Simulation summary

## monoclinic Sr8PN2 [C2/m, No. 12]
r2SCAN+rVV10 results
net magnetic moment μ: 0.1 μ_B/atom

## NaNb10O18 [P21/c]
DFT-r2SCAN results
net magnetic moment μ: 0.0 μ_B/atom

## Ba3Y2Cu2PtO10 [C2/m]
DFT-r2SCAN results
net magnetic moment μ: 0.0 μ_B/atom

## orthorhombic Y2Si [Pnma, No. 62]
DFT-r2SCAN results
net magnetic moment μ: 0.6 μ_B/atom

## Sc2VC3 [Pbam]
DFT-r2SCAN results
net magnetic moment μ: 0.0 μ_B/atom

## rhombohedral LaNi2Rh [R-3m, No. 166]
DFT-r2SCAN results
net magnetic moment μ: 0.0 μ_B/atom

## monoclinic LiFeSiO4 [Pc, No. 7]
r2SCAN+U results
net magnetic moment μ: 0.0 μ_B/atom

## monoclinic Zr3CoSi3 [C2/m, No. 12]
DFT-r2SCAN results
net magnetic moment μ: 0.0 μ_B/atom

## VMn2Al3 [P4mm]
DFT-r2SCAN results
net magnetic moment μ: 0.4 μ_B/atom

## CsVMoF6 [Imma]
r2SCAN+U results
net magnetic moment μ: 0.7 μ_B/atom

## Bi2NpO6 [Pnnm]
r2SCAN+U results
net magnetic moment μ: 0.1 μ_B/atom

## rhombohedral CaMnO2 [R-3m, No. 166]
r2SCAN+U results
net magnetic moment μ: 0.0 μ_B/atom